tetragonal SrNiGe3 (space group I4mm), As as a dilute alloying solute | DFT-r2SCAN (remark: it replaces Ge; with a chemical potential of -0.12 eV for the replaced atom) | heat of solution with respect to the pure elemental solute -0.49 eV
hexagonal TiFe6Ge6 (space group P6/mmm), P as a dilute alloying solute | DFT-r2SCAN (remark: it replaces Ge; with a chemical potential of 0.0 eV for the replaced atom) | heat of solution with respect to the pure elemental solute -0.39 eV
ZrTe (space group P-6m2), dilute Si solute | DFT-r2SCAN (remark: it replaces Te; with a chemical potential of -1.75 eV for the replaced atom) | heat of solution with respect to the pure elemental solute -0.64 eV
elemental bismuth-II, Cu as a dilute alloying solute | r2SCAN+rVV10 (remark: it replaces Bi) | heat of solution with respect to the pure elemental solute 1.00 eV | change in volume on solute incorporation -12.4 Å³ per solute atom
CaMnBi2 (space group P4/nmm), dilute Nb solute | r2SCAN+rVV10 (remark: it replaces Mn; with a chemical potential of -0.15 eV for the replaced atom) | heat of solution with respect to the pure elemental solute 0.89 eV
eta-Mo3Fe3N (space group Fd-3m), Al as a dilute alloying solute | DFT-r2SCAN (remark: it replaces Fe; with a chemical potential of 0.0 eV for the replaced atom) | heat of solution with respect to the pure elemental solute -1.32 eV
IrPdB (space group Fdd2), dilute Zn solute | DFT-r2SCAN (remark: it replaces Pd; with a chemical potential of -0.4 eV for the replaced atom) | heat of solution with respect to the pure elemental solute -0.86 eV
β-molybdenum diboride (space group R-3m), Si as a dilute alloying solute | DFT-r2SCAN (remark: it replaces B; with a chemical potential of -0.3 eV for the replaced atom) | heat of solution with respect to the pure elemental solute 0.82 eV
hexagonal Sc2RuAl3 (space group P6_3/mmc), Sr as a dilute alloying solute | DFT-r2SCAN (remark: it replaces Sc; with a chemical potential of -0.72 eV for the replaced atom) | heat of solution with respect to the pure elemental solute 1.23 eV
tetragonal Mg2CoIr5B2 (space group P4/mbm), dilute O(B) | DFT-r2SCAN (remark: with a chemical potential of -1.11 eV for the replaced atom) | heat of solution with respect to the pure elemental solute 0.99 eV
L12 Mn3Ir (space group Pm-3m), dilute Zn solute | DFT-r2SCAN (remark: it replaces Mn; with a chemical potential of -0.23 eV for the replaced atom) | heat of solution with respect to the pure elemental solute -0.19 eV
orthorhombic Cr3B4 (space group Immm), Pt as a dilute alloying solute | DFT-r2SCAN (remark: it replaces Cr; with a chemical potential of -0.64 eV for the replaced atom) | heat of solution with respect to the pure elemental solute 0.79 eV